Computed values

harmonic transition-state theory on RPBE//rev-vdW-DF2 predicts that the decomposition of surface-bound CH3CH2I to surface-bound CH3CHI and H on Ru(0001) with 4.9 coadsorbed C2H5 per nm² (1.02 nm² cell) (remark: the layer has a lower arrangement that the search missed; the barrier may be too high, as the path starts above the reactants' lowest state; the layer rearranges into a higher form than its reference, and a lower one may exist; the search may have missed a lower arrangement of the layer; may be too fast, as any rise to the separated fragments isn't counted; a reactant or product has no intact minimum) has a log10(reaction probability per collision from the gas) at 300 °C, site blocking by the layer ignored of -25.1. harmonic transition-state theory on rev-vdW-DF2 predicts that HI* → H* + I* on PF3-precovered Mo(110) (3.6 PF3/nm²) (1.12 nm² cell) (remark: this method missed its lab check on clean surfaces' barriers; any barrier to entering the layer is left out; the saddle is mainly another motion than the bond's breaking) has a log10(reaction probability per collision from the gas) at 300 °C, site blocking by the layer ignored of 0.0. harmonic transition-state theory on rev-vdW-DF2 predicts that the reaction Ir(MeCp)(chd)* → Ir(MeCp)* + chd* on Ir(111) precovered with 5.6 CO per nm² (1.61 nm² cell, chd: 1,3-cyclohexadiene) (remark: this method missed its lab check on clean surfaces' barriers; any barrier to entering the layer is left out; DFT didn't follow the whole path; may be too fast, as any rise to the separated fragments isn't counted) has a log10(reaction probability per collision from the gas) at 300 °C, site blocking by the layer ignored of -4.0. harmonic transition-state theory on optB88-vdW//rev-vdW-DF2 predicts that H2* → 2 H* on Si-terminated CoSi2(111) at 9.9 Cl nm⁻² precoverage (1.12 nm² cell) (remark: the same calculation in rev-vdW-DF2 missed its lab check on clean surfaces' barriers; the layer has a lower arrangement that the search missed; the barrier may be too high, as the path starts above the reactants' lowest state; the surface itself rearranges; counts from the reactant's rearranged layer; the top may be too high, as its layer is in a higher form than the reactant's; may include a further rebuilding of the surface; DFT didn't follow the whole path) has a log10(reaction probability per collision from the gas) at 300 °C, site blocking by the layer ignored of -14.8. harmonic transition-state theory on RPBE//rev-vdW-DF2 predicts that the reaction H2* → 2 H* on Ni/Si-terminated NiSi(111) precovered with 1.9 (EtCp) per nm² (1.54 nm² cell) (remark: any barrier to entering the layer is left out) has a log10(reaction probability per collision from the gas) at 300 °C, site blocking by the layer ignored of -4.4. harmonic transition-state theory on RPBE//rev-vdW-DF2 gives the reaction Rh(C2H4)2(acac)* → Rh(C2H4)2* + acac* on Rh(111) precovered with 15.9 Zn per nm² (1.57 nm² cell, acac: acetylacetonate) (remark: DFT didn't follow the whole path; may be too fast, as any rise to the separated fragments isn't counted) a log₁₀ of the surface reaction probability per collision from the gas phase at 300 °C of -25.7. harmonic transition-state theory on optB88-vdW//rev-vdW-DF2 predicts that the splitting of surface-bound Si3H8 into surface-bound SiH3SiH2SiH2 and one hydrogen adatom on the Si termination of C54-TiSi2(111) precovered with N(CH3)2 at an areal density of 3.7 nm⁻² (1.36 nm² cell) (remark: the same calculation in rev-vdW-DF2 missed its lab check on clean surfaces' barriers; the surface itself rearranges; the layer rearranges into a higher form than its reference, and a lower one may exist; any barrier to entering the layer is left out) has a log10(reaction probability per collision from the gas) at 300 °C, site blocking by the layer ignored of -10.4. harmonic transition-state theory on r²SCAN+rVV10//rev-vdW-DF2 gives the elementary step TaF5* → TaF4* + F* on the Al termination of Al3Ta(110) at 17.2 nm⁻² H precoverage (1.4 nm² cell) (remark: the same calculation in rev-vdW-DF2 missed its lab check on clean surfaces' barriers; the surface itself rearranges; the search may have missed a lower arrangement of the layer; may include a further rebuilding of the surface; any barrier to entering the layer is left out; may be too fast, as any rise to the separated fragments isn't counted) a log10(reaction probability per collision from the gas) at 300 °C, site blocking by the layer ignored of 0.0. harmonic transition-state theory on rev-vdW-DF2 gives Si2H6* → SiH3SiH2* + H* over RuSi(110) in the CsCl structure type, Ru/Si-terminated, carrying 6.2 CO/nm² (0.97 nm² cell) (remark: this method missed its lab check on clean surfaces' barriers; the saddle has no imaginary mode on a rigid slab; any barrier to entering the layer is left out) a log10(reaction probability per collision from the gas) at 300 °C, site blocking by the layer ignored of -0.3. harmonic transition-state theory on RPBE//rev-vdW-DF2 gives the reaction SiHCl3* → SiCl3* + H* on Si-terminated tetragonal WSi2(112) precovered with 4.8 CH3 per nm² (1.24 nm² cell) (remark: the layer rearranges into a higher form than its reference, and a lower one may exist; may be too fast, as any rise to the separated fragments isn't counted) a log10(reaction probability per collision from the gas) at 300 °C, site blocking by the layer ignored of -26.3. harmonic transition-state theory on RPBE//rev-vdW-DF2 predicts that Ru(CO)5* → Ru(CO)4* + CO* on Al-terminated RuAl(100) with 6.2 CO nm⁻² preadsorbed (1.61 nm² cell) (remark: any barrier to entering the layer is left out; may be too fast, as any rise to the separated fragments isn't counted) has a log10(reaction probability per collision from the gas) at 300 °C, site blocking by the layer ignored of -8.3.